Calculated properties

PBEsol predicts that Ge incorporated on the Al sublattice in 211 MAX phase Ta₂AlC (substituted fraction x = 1/8) has a density of states within about 0.4 eV of the Fermi level of 0.335 states/eV per atom.
r2SCAN gives MgHg4Se2S2Te [C2] a mean distance from S to its 4 nearest neighbours of 2.549 Å and a mean distance from Se to its 4 nearest neighbours of 2.670 Å.
r²SCAN+SOC predicts that the neutral Al self-interstitial in La₂CuAl₃ [#194] (cell size N_atoms = 36) has a density of states within about 0.4 eV of the Fermi level of 0.492 states/eV per atom.
HSE06 gives the (010) facet of Y₃Ni₂Si₂ [#71] (10.1 Å slab) (remark: doubtful: it includes the strain energy of another functional's geometry) a surface energy of 1.61 J/m2.
LDA gives Fe incorporated on the Mn sublattice in Mn₃Co [#194] (substituted fraction x = 1/18) a density of states within about 0.4 eV of the Fermi level of 1.108 states/eV per atom.
HSEsol predicts that the (110) facet of Ir₃CoSi₂ [#26] (3.5 Å slab) has a net moment of 0.49 μB/atom.
HSE12s gives the (001) facet of TbScGe [#139] (7.7 Å slab) a work function of 2.67 eV.
r²SCAN+D3(BJ) predicts that a neutral missing Si atom in CaZnSi [#194] (cell size N_atoms = 54) has a density of states within about 0.4 eV of the Fermi level of 0.295 states/eV per atom.
PET-OMat-S (machine-learned potential) predicts that MgCoCuO₃ [#31] has a volume of 10.1 Å³/atom.
TM predicts that neutral Ga on the Ir site (10-fold site) in Y₄Ir₄Ga [#12] (supercell size: 27 atoms, reference: pure elements) (remark: doubtful: it includes the strain energy of another functional's geometry) has a defect formation energy of 0.42 eV.
HSE12s predicts that Ni₇AgB₄ [#38] (two widely spaced dopants) (remark: doubtful: it includes the strain energy of another functional's geometry) has an interaction energy of the pair (negative for attraction) of -0.327 eV.
HSE06 predicts that S incorporated on the Te sublattice (next to 2 Cd and 2 Hg) in ordered Cd₀.₆₂₅Hg₀.₃₇₅Te [#81] (doped with 6.25% sulfur) has a lattice constant a of 6.526 Å, a lattice constant c of 13.02 Å, a mean distance from the doped site to its 4 nearest neighbours of 2.618 Å and a change in volume per atom of -1.916 %.
PBEsol gives Co₂AgCu₄ [#160] a density of states within about 0.4 eV of the Fermi level of 0.732 states/eV per atom, a spin polarisation near the Fermi level of -55.64 % and a largest spin moment on one atom of 1.644 μB.
EV93 predicts that a (001) thin film of MgZr (~10 Å thick ({100} of the parent cubic lattice), outermost Mg replaced by Ag) has a computed band gap of 0.00 eV.
GAM gives Ru incorporated on the Nb sublattice in AlB2-type NbB₂ [#191] (doped with 12.5% ruthenium) (remark: doubtful) a density of states within about 0.4 eV of the Fermi level of 0.348 states/eV per atom.
HISS predicts that the (11-20) facet of Li₄SrAs₂ [#166] (8.7 Å slab) (remark: doubtful: it includes the strain energy of another functional's geometry) has a surface energy of 0.80 J/m2.